| Crystal | Symmetry | Functional | Remark | Magnetic moment [μB/atom] |
|---|---|---|---|---|
| Fe2SeTe | Pmmn | DFT-PBEsol | doubtful | 0.81 |